First-principles data

compound	space group	theory	remark	result
ordered In0.6Al0.4P0.8Sb0.2	R3m, No. 160	PBEsol	without LO-TO splitting	highest zone-center phonon 415 cm⁻¹
LaIn2NC2	P-3m1	PBEsol	-	theoretical band gap 0.00 eV
Ta2HfSnSe8	C2/m, No. 12	HSE06+D3(BJ)	-	formation energy -0.87 eV per atom
HfVGe4	C2/m, No. 12	r²SCAN	-	density of states within about 0.2 eV of the Fermi level 0.462 states/eV per atom